First-principles data

Formula & Symmetry & Case & Method & Total spin magnetic moment of the cell [μ_B] & Highest spin moment of any atom [μ_B] \\
\hline
hexagonal CeSeH & No. 194 & As$_\text{Se}$ defect, on 1 of 8 sublattice sites & HSE06 & 7 & 0.839 \\